First-principles data

crystal & theory & formation energy from the elements [eV/atom] & lab value \\
\hline
cubic EuF$_{2}$ & PBE & -3.8 & formation enthalpy = -1188 kJ/mol, or -4.104 eV/atom \\